r2SCAN predicts that NbRuO₄ (space group #113) has a density of states within about 0.4 eV of the Fermi level of 0.353 states/eV per atom.

HSE06 gives Ni₂ZrSc(110) (space group #225) (8.9 Å thick film) a calculated band gap of 0.0 eV.

r2SCAN gives v_{Mo}⁰ in NiCoMo₂ (space group #123) (32 atoms per supercell) a mean outward shift of the defect site's first shell of neighbours of -0.038 Å and a largest shift of a host atom of 0.062 Å.

BEEF-vdW gives AgCu7 (space group Cmmm) a density of states within about 0.4 eV of the Fermi level of 0.283 states/eV per atom.

r2SCAN predicts that Ti substituting for Ta (next to 8 Mo and 6 Ta) in Ta3Mo5 (space group I4mm) (1 in 12) has a density of states within about 0.4 eV of the Fermi level of 0.552 states/eV per atom.

r2SCAN+rVV10 gives Cd_{Sb} in SnPd₄Mn₂Sb (space group #166) (sublattice concentration 1/4) a substitution energy of -0.1 eV.

HSEsol gives the (001) surface of ZnMoO4 (space group P2/c) (9.7 Å film) an ionization potential of 9.0 eV.

PET-OMat-S (machine-learned potential) gives Sb_{P} (site 4 of 8) in GaIn₃P₄ (space group #160) (sublattice concentration 1/24) a substitution energy of 0.7 eV.